formula & symmetry & system & theory & remark & result & experiment \\
\hline
monoclinic CaZn$_{2}$S$_{3}$ & C2/m, monoclinic & - & PBEsol & without LO-TO splitting & highest phonon wavenumber at q = 0 (without LO–TO splitting) 307 cm⁻¹ & - \\
Cd3ZnS2Te2 & R3m & +1% biaxial strain in the (0001) plane & TPSS & - & calculated bandgap energy 0.35 eV & - \\
tetragonal Li$_{2}$CdSiTe$_{4}$ & I$\bar{4}$2m, tetragonal & [001] axis strained uniaxially by -0.75% & PET-OMat-S (machine-learned potential) & - & mean atomic volume 31.0 Å³ per atom & - \\
CsMg3ZnPAs2 & Pmm2 & - & r²SCAN & - & onset energy of strong light absorption (abs. coeff. 10/μm) 2.658 eV; reflectivity at 589 nm 27.03 %; index of refraction n for 589 nm light 3.160; optical extinction coefficient at a wavelength of 589 nm 0.127; index of refraction n for 193 nm light 1.177; optical extinction coefficient at a wavelength of 193 nm 2.112 & - \\
rhombohedral VAl$_{2}$Mo$_{2}$C$_{5}$ & R3m, rhombohedral & - & r²SCAN & - & electronic DOS in a window of about ±0.2 eV centered on the Fermi energy 0.396 states/eV per atom & - \\
tetragonal Ca$_{2}$TeSe$_{2}$ & I4/mmm, tetragonal & same cell size and shape as Ba$_{2}$TeSe$_{2}$ & PBE0 & - & calculated direct band gap 2.204 eV; median optical transition energy 5.047 eV & - \\
tetragonal carbon diselenide & P4$_{2}$/mnm, tetragonal & - & rVV10 & - & Hill-averaged shear modulus G$_{H}$ 2.08 GPa; Young's modulus E in the Hill approximation 5.74 GPa; C11 8.33 GPa; C12 7.15 GPa; C13 7.88 GPa & - \\
Sn6H16O4P2 & P-1 & - & r2SCAN+D3(BJ) & - & directionally averaged hole effective mass (harmonic mean) 1.391 mₑ & - \\
trigonal Ta$_{4}$V$_{6}$SnSi & P$\bar{3}$m1, trigonal & - & PET-OMat-S (machine-learned potential) & - & Hill-averaged shear modulus G$_{H}$ 70.33 GPa; Young's modulus E in the Hill approximation 186.8 GPa; C11 259.3 GPa; C12 127.9 GPa; C13 142.7 GPa; C33 292.8 GPa & - \\
tetragonal BaSb$_{2}$Nb$_{2}$O$_{9}$ & I4/mmm, tetragonal & - & HSE06+D3(BJ) & - & calculated direct band gap 3.177 eV; median optical transition energy 7.172 eV & - \\
tetragonal Nb$_{2}$FeIr$_{2}$CoAl$_{2}$ & P$\bar{4}$m2, tetragonal & - & r²SCAN & doubtful: it includes the strain energy of another functional's geometry & E$_{f}$ -0.62 eV/atom & - \\
rhombohedral ordered In$_{0.4}$Al$_{0.6}$P & R3m, rhombohedral & - & GFN1-xTB (tight binding) & - & mean atomic volume 23.4 Å³ per atom & - \\
orthorhombic SbGaNAs & Pmm2, orthorhombic & - & LDA & doubtful: it includes the strain energy of another functional's geometry & E$_{f}$ 0.16 eV/atom & - \\
wurtzite gallium arsenide & P6$_{3}$mc, hexagonal & - & LDA & - & directionally averaged hole effective mass (harmonic mean) 0.076 mₑ & GaAs (zincblende, F-43m): hole mass 0.45 m_e \\
RhCo3Ni2Pt6 & I4/mmm & - & mBEEF & doubtful: it includes the strain energy of another functional's geometry & E$_{f}$ -0.18 eV/atom & - \\
monoclinic LiSb$_{3}$O$_{8}$ & P2$_{1}$/c, monoclinic & - & PBEsol & - & softest optical mode frequency at q = 0 (negative if unstable) 59.72 cm⁻¹; mean high-frequency relative permittivity 4.634; zero-frequency electronic refractive index (directional average) 2.153 & - \\
monoclinic K$_{2}$SSeTeZn$_{2}$ & No. 8 & - & MACE-MPA-0 (machine-learned potential) & without LO-TO splitting & highest phonon wavenumber at q = 0 (without LO–TO splitting) 300 cm⁻¹ & - \\
trigonal Sr$_{3}$PbHf$_{2}$O$_{9}$ & P$\bar{3}$m1, trigonal & - & HSEsol & - & calculated bandgap energy 4.66 eV & - \\
orthorhombic TaZr$_{2}$TiN$_{2}$ & Amm2, orthorhombic & - & PET-OMat-S (machine-learned potential) & - & softest optical mode frequency at q = 0 (negative if unstable) -92.55 cm⁻¹ & - \\
icosahedral boron arsenide (B$_{6}$As) & - & - & PBEsol+D3(BJ) & - & mean atomic volume 9.0 Å³ per atom & - \\
rhombohedral SrCaSSe & R3m, rhombohedral & - & r²SCAN & - & mean atomic volume 26.9 Å³ per atom & - \\
trigonal PbRu$_{2}$S$_{6}$ & P$\bar{3}$1m, trigonal & external pressure of 4 GPa & PBEsol & - & mean atomic volume 17.6 Å³ per atom & - \\
hexagonal Cu$_{10}$AlCo & P$\bar{6}$2m, hexagonal & - & MACE-MPA-0 (machine-learned potential) & - & Hill-averaged shear modulus G$_{H}$ 47.97 GPa; Young's modulus E in the Hill approximation 128.5 GPa; C11 204.8 GPa; C12 120.5 GPa; C13 77.92 GPa; C33 241.7 GPa & - \\
tetragonal NaAlSiO$_{4}$ & I$\bar{4}$, tetragonal & I$\bar{4}$ ordering, 33% unlike pairs & r2SCANh & - & calculated bandgap energy 5.09 eV & - \\
monoclinic C$_{3}$H$_{6}$Se & P2$_{1}$/c, monoclinic & - & HSE06+D3(BJ) & doubtful: it includes the strain energy of another functional's geometry & E$_{f}$ -0.09 eV/atom & - \\
CdMn2Rh3 & P4/mmm & - & r²SCAN & - & volumetric mass density 9.984 g/cc; mean nearest-neighbour distance 2.635 Å; lattice constant a 3.038 Å; c-axis lattice parameter 9.566 Å; average nearest-neighbor distance at the 14-coordinate Cd site 2.950 Å & - \\
triclinic CH$_{8}$N$_{4}$O$_{4}$Te & P$\bar{1}$, triclinic & +2% biaxial strain in (100), no Poisson relaxation & rVV10 & - & m$_{e}$* 1.04 mₑ & - \\
monoclinic Ba$_{2}$Au$_{6}$Tl$_{5}$In & Pm, monoclinic & - & OFR2 & doubtful: it includes the strain energy of another functional's geometry & E$_{f}$ -0.39 eV/atom & - \\
tetragonal Li$_{10}$SiP$_{2}$Se$_{12}$ & P4$_{2}$mc, tetragonal & uniaxial [100] strain of +1%, laterally clamped & PBEsol & - & m$_{e}$* 0.44 mₑ & - \\
tetragonal TaIrGe & P$\bar{4}$2m, tetragonal & - & GAM & - & electronic DOS in a window of about ±0.4 eV centered on the Fermi energy 0.270 states/eV per atom & - \\
orthorhombic Hf$_{2}$NbSi$_{2}$Ge & Cmmm, orthorhombic & - & PBEsol & doubtful & electronic DOS in a window of about ±0.2 eV centered on the Fermi energy 0.472 states/eV per atom & - \\
orthorhombic strontium hafnate & Cmcm, orthorhombic & [100] axis strained uniaxially by -1% & HSE06 & - & mean atomic volume 20.8 Å³ per atom & - \\